Relaxed structures from a DFT study of the gas-phase addition OsO4 + BCl3 → OsO3(BCl2O)Cl

They can include metastable forms and fragments. Learned potentials proposed many of the starting structures.

An intermediate (1 B, 3 Cl, 4 O and 1 Os atoms, singlet), relaxed in ωB97X-D3(BJ):
9
pbc="F F F"
Os -0.09 0.984 -0.928
O -0.034 2.647 -0.774
O 1.17 0.602 -1.96
O 0.102 0.519 0.781
O -1.572 0.663 -1.634
Cl -0.106 -1.715 -0.615
B 0.115 -0.985 1.141
Cl 1.723 -1.386 1.818
Cl -1.308 -1.329 2.172

A free molecule (1 B, 3 Cl, 4 O and 1 Os atoms, singlet), relaxed in ωB97X-D3(BJ):
9
pbc="F F F"
Os 0.207 -0.784 0.815
Cl 0.167 -1.686 2.937
O 1.027 -2.121 0.223
O 1.068 0.545 1.372
O -1.472 -0.749 0.774
O 0.267 -0.055 -1.016
B -0.212 1.103 -1.484
Cl -1.046 2.254 -0.441
Cl -0.006 1.492 -3.18

A free molecule (1 B, 3 Cl, 4 O and 1 Os atoms, singlet), relaxed in ωB97X-D3(BJ):
9
pbc="F F F"
Os 0.505 -0.439 1.115
Cl -1.631 -1.24 0.782
O 1.749 -1.532 0.902
O 0.1 -0.651 2.735
O 1.067 1.14 1.151
O 0.288 -0.237 -0.826
B -0.398 0.609 -1.6
Cl -0.279 0.463 -3.342
Cl -1.401 1.887 -0.917
